Q: What does r²SCAN+rVV10 give for Pd_3 cluster on the clean TiN(100) surface (lowest-lying isomer found, unreacted with the support) (remark: this method missed its lab check)?
A: The E_bind per atom, free-atom reference (positive = stable) is 3.32 eV.

Q: What does DFT (PBEsol) give for Pt_2 cluster on the clean α-Al₂O₃(0001) surface (lowest-lying isomer found, unreacted with the support) (remark: the same calculation in r2SCAN+rVV10 missed its lab check; the program warned about an electronic state; the flat form isn't level)?
A: The E_bind per atom, free-atom reference (positive = stable) is 3.55 eV.

Task: estimate the DFT (PBEsol) result for a 2-atom Sn cluster on Ru(0001), with a quarter layer of O in hcp hollows (2×2) (lowest form found, unreacted with the surface) (remark: the same calculation in r2SCAN+rVV10 missed its lab check; the program warned about an electronic state).
Answer: E_bind per atom, free-atom reference (positive = stable) 4.37 eV

Q: What does HSE06+D3(BJ)//r²SCAN+rVV10 give for 2 Ru atoms clustered on an α-cristobalite SiO₂(101) surface having 4.9 single surface hydroxyls (one OH per Si) per nm² (lowest-lying isomer found, unreacted with the support) (remark: the same calculation in r2SCAN+rVV10 missed its lab check; rests on an intact structure that is metastable against reacting with the surface)?
A: The E_bind per atom, free-atom reference (positive = stable) is 1.62 eV.